1. MgLi<sub>2</sub>SiTe<sub>4</sub> [#121]: DFT (r2SCAN) formation energy -0.7 eV per atom
2. MnSF [#156]: r²SCAN+rVV10 (remark: not the ground state) formation energy -1.7 eV per atom
3. ZnN<sub>2</sub>F<sub>2</sub> [#12]: vdW-DF2 formation energy -1.5 eV per atom
4. CuZrGe [#139]: PET-OMat-S (machine-learned potential) formation energy -0.6 eV per atom
5. Ca2SnSiAs4 [I-4]: WC (remark: doubtful: it includes the strain energy of another functional's geometry) formation energy -0.5 eV per atom
6. Sr2Ru4GaGeAs2 [Amm2]: DFT (LDA) formation energy -0.6 eV per atom
7. IrCuZnGa [#119]: DFT (LDA) formation energy -0.2 eV per atom
8. Fr<sub>2</sub>Cs<sub>3</sub>RbH<sub>6</sub> [#8]: DFT (r2SCAN) formation energy -0.2 eV per atom
9. Pd2Ga2Ge [P-3m1]: r²SCAN+D3(BJ)-ATM formation energy -0.4 eV per atom
10. Sr<sub>2</sub>IrAuC [#123]: hybrid DFT (HSE06) (remark: doubtful: it includes the strain energy of another functional's geometry) formation energy -0.4 eV per atom
11. CsRbPdCl<sub>4</sub> [#47]: DFT-PBEsol formation energy -1.4 eV per atom
12. Y2Ga3Al3 [Pmmm]: MS-PBEl formation energy -0.5 eV per atom
13. VWMoSi<sub>6</sub> [#42]: TM formation energy -0.6 eV per atom
14. Hf2SnS4Te2 [Cm]: DFT (r2SCAN) (remark: doubtful: it includes the strain energy of another functional's geometry) formation energy -1.1 eV per atom
15. Ag<sub>3</sub>Rh [#194]: r²SCAN+SOC formation energy 0.2 eV per atom
16. HfTiCu [P4/nmm]: hybrid DFT (HSE06) formation energy -0.1 eV per atom